formula, system, functional, remark, result
"neodymium-doped HfO₂ in the polar Pca2_1 phase, Nd on 6.25% of cation sites with compensating V_O on 1.56% of O sites", "stress-free, Hf₃₀Nd₂O₆₃ SQS supercell, one configuration", PBEsol, not checked against measurements, K_VRH 206 GPa; shear modulus (Voigt–Reuss–Hill average) 102 GPa
a 4-atom Cu cluster on α-cristobalite SiO2(101) with 4.9 Si-CH3 per nm², unreacted with the surface, rev-vdW-DF2, the same calculation in r2SCAN+rVV10 missed its lab check; the flat form isn't level, energy of the heaped or upright form less the flat-lying form -0.22 eV
W at the coherent Σ3 (112)[11̄0] twin STGB of Mo (bcc), "substitutional at Mo site, 1.37 solute atoms/nm²", PBEsol + Landauer transport, the same calculation in r2SCAN missed its lab check on pure metals' clean boundaries; the solute hardly binds there; the solute's site lies off the boundary plane; may not be converged, increase in resistance-area product over the clean boundary 0.006 fΩ m²; area-specific resistance 0.654 fΩ m²; mean electron reflection probability 44.8 %; G/A (Landauer) 0.6848 ×10¹⁵ S/m²
clean Si(001)-(2×1) surface with a nearby P atom in the nearest equivalent top site without a bond to the reaction site, "reaction PH3(g) → PH2* + H* (dissociative adsorption) at the two atoms of one dimer (bare Si and bare Si), periodic surface cell, 2.36 nm²", RPBE//r2SCAN+rVV10, r2SCAN+rVV10 missed its lab check on barriers; the adsorbed state is at another site, "surface reaction barrier from the adsorbed reactant, E_act 0.69 eV"
"hydroxylated bixbyite In₂O₃ (111) surface, bridging OH density 3.4 nm⁻², following replacement of 0.6 OH nm⁻² by Br", 1.78 nm^2 surface supercell, HSE06//r2SCAN+rVV10, -, highest occupied state of the slab's upper half relative to the vacuum level -6.81 eV; LUMO energy of the top half of the slab with respect to the vacuum level -4.05 eV
one V atom on defect-free freestanding single-layer 1H-NbS₂, -, RPBE on rev-vdW-DF2 geometries, the same calculation in r2SCAN+rVV10 missed its lab check, "maximum binding energy over all sites, relative to the free atom (positive = bound) 5.07 eV; transition-state energy relative to the isolated atom, for passage through the sheet -2.42 eV"
bare C54-TiSi2(001), "reaction C3H9Si* + H2O → C3H10OSi + H* at a full inhibitor layer of (dimethylamino)trimethylsilane (bound by SiMe3(NMe2) → SiC3H9* + C2H6N*; 1.3 per nm²), 1.57 nm² cell", RPBE//r2SCAN+rVV10, r2SCAN+rVV10 missed its lab check on layers' densities and losses; the slab has a lower form, "ΔE, separated reactants → separated products -1.08 eV"
"OH- and NH-terminated β-Si₃N₄(0001) (6.0 OH/nm², 6.0 NH/nm²)", "reaction O-H* + Hf(MeCp)2Me(OMe) → O-Hf(MeCp)2(OMe)* + CH4 (Hf(MeCp)2Me(OMe) = methoxo(methyl)bis(methylcyclopentadienyl)hafnium), 10 Pa gas pressure, 1.50 nm² cell", transition-state theory on optB88-vdW//r2SCAN+rVV10, r2SCAN+rVV10 missed its lab check on sticking probabilities; a lower path may exist; the slab has a lower form; with estimated vibrations, "log10 of the net rate per site in s⁻¹ at 150 °C, for this reaction in the absence of competing ones 3.0; log10 of the net rate per site in s⁻¹ at 250 °C, for this reaction in the absence of competing ones 2.1; log10 of the net rate per site in s⁻¹ at 350 °C, for this reaction in the absence of competing ones 1.5; log10 of the net rate per site in s⁻¹ at 450 °C, for this reaction in the absence of competing ones 1.1"
"hydroxylated m-HfO₂(1̄11) surface with terminal OH, bridging OH and H₂O coverages of 2.3, 2.3 and 2.3 nm⁻²", "surface Hf atom (bonded to 6 O, and to O of the adsorbate; 1.9 Å below the adsorbate-free surface's top heavy atom) beside reacted HCOOH (split into CHO2 (on Hf) and H (on O)), at a coverage of 0.76/nm²", HSE06 ΔSCF on r2SCAN+rVV10 geometries, "its lab check passed, but had no case like this; its calibration, in a metal, may not carry over; other products may be lower; less sure for a transition metal in a compound", "Hf 4f7/2 core-level binding energy (CLBE, from the surface's pre-adsorption vacuum level, aligned to one measured peak) 21.09 eV"
gas-phase dissociative electron attachment e⁻ + MoCp(CO)(NO) → MoCp(NO)⁻ + CO, -, B2GP-PLYP-D3(BJ)//ωB97X-D3(BJ), not checked against measurements; the double hybrid and the other functionals disagree; spin-contaminated, 0 K thermochemical limit for the reaction 1.71 eV
surface reaction Ru(C₂H₅)Cl₃(ads) + H(ads) → RuCl₃(ads) + C₂H₆(ads) on Ru(0001), -, RPBE//rev-vdW-DF2, "only an estimate, as no saddle converged; further bonds break past the saddle", activation barrier with respect to the separately adsorbed reactants 0.69 eV
NbBr(a) → Nb(a) + Br(a) dissociation step on the Si-terminated NbSi₂(101̄2) facet, -, optB88-vdW//rev-vdW-DF2, the same calculation in rev-vdW-DF2 missed its lab check, "ETS − EIS, with the adsorbed reactant as initial state 1.05 eV"